Calculated properties

| formula | symmetry | theory | calculated energy band gap [eV] |
|---|---|---|---|
| monoclinic AlBrTe | C2/m, no. 12 | HSE06 | 2.91 |